[r²SCAN] SrCa2Zn2, (100) film, about 9 Å thick (on the ordered crystal's own axes), with Ba for the outermost Ca: work function = 2.44 eV
[DD-r²SCANH] Ba2CN2BrI (P1): computed band gap = 6.13 eV
[GGA-PBEsol] BaAu3Ga2 (P6/mmm), Hg substituting for Au, 1 in 18: density of states within about 0.4 eV of the Fermi level = 0.427 states/eV per atom
[LAK] S6Y5 (C2/m) (remark: doubtful: it includes the strain energy of another functional's geometry): energy of formation = -2.33 eV per atom
[DFT-LDA] AgAu6CdMn (Cm): net moment = 0.46 μB per atom
[HSE] Au2Ba2Sn(100) surface (Immm), film thickness 4.8 Å: computed band gap = 0.37 eV
[r²SCAN+rVV10] CoCuSn4(11-20) surface (R-3m), film thickness 6.6 Å: density of states within about 0.2 eV of the Fermi level = 0.729 states/eV per atom
[optB88-vdW] AuCa2Ge4Pt3 (P-4m2): density of states within about 0.4 eV of the Fermi level = 0.434 states/eV per atom
[HSE] GaNi4Zr (F-43m): density of states within about 0.4 eV of the Fermi level = 0.578 states/eV per atom
[r²SCAN] AuNSr2 (R3m): energy of formation = -0.76 eV per atom
[HSE] RbNaMgO2, (001) film, about 9 Å thick (on the ordered crystal's own axes), with K for the outermost Rb: computed band gap = 3.01 eV
[PET-MAD-S 1.6 (machine-learned potential)] Ge2HfTa2Zr (I4mm), W_{Ta} defect, 1 out of 10: substitution energy = 0.50 eV